Calculated properties

Crystal, Symmetry, Theory, Result
Cs4P2Se9, C2/c, r2SCAN+rVV10, effective mass of holes in a direction inclined at 16° to [10−1] 5.4 m_0; hole effective mass along the b axis 7.1 m_0; effective mass of holes in a direction inclined at 19° to [101] 10 m_0
MnF5, No. 62, r2SCAN+U+rVV10, "a-axis hole effective mass 2.7 m_0; hole effective mass along the b axis 2.9 m_0; m*h,∥c 36 m_0"
C2H8Cl2N4NiS2, No. 9, r2SCAN+rVV10, hole effective mass along the b axis 3.2 m_0; a-axis hole effective mass 3.7 m_0
KSnS4, No. 14, r2SCAN+rVV10, hole effective mass along the b axis 1.0 m_0; mh at 20° to the (100) plane normal 1.1 m_0; effective mass of holes in a direction inclined at 7° to [10−1] 3.5 m_0
Ca3P14, No. 14, r2SCAN, hole effective mass along the b axis 0.79 m_0; effective hole mass along a direction 16° from the a axis 1.4 m_0; valence-band hole effective mass at an angle of 16° to the reciprocal axis c* 2.1 m_0
C18H48GeSi3Sn, R3, r2SCAN+rVV10, "hole eff. mass (ab plane) 16 m_0; m*h,∥c 13 m_0"
SbO(AsO4), No. 19, r2SCAN, a-axis hole effective mass 2.7 m_0; hole effective mass along the b axis 38 m_0
Cs2MnBr5, No. 123, r2SCAN+U+rVV10, "hole eff. mass (ab plane) 0.84 m_0; m*h,∥c 28 m_0"
Na3SmBr6, No. 148, r2SCAN+rVV10, "hole eff. mass (ab plane) 3.6 m_0; m*h,∥c 5.1 m_0"
NiPuCl6, No. 12, r2SCAN+U+rVV10, a-axis hole effective mass 1.4 m_0; hole effective mass along the b axis 5.3 m_0
Ba2Gd(BO3)2Cl, No. 11, r2SCAN, hole effective mass along the b axis 2.4 m_0; effective mass of holes in a direction inclined at 15° to [10−1] 3.1 m_0; effective mass of holes in a direction inclined at 16° to [101] 21 m_0
inverse weberite MnVF5·2H2O, -, r2SCAN+U, "hole effective mass along the b axis 4.7 m_0; a-axis hole effective mass 9.4 m_0; m*h,∥c 13 m_0"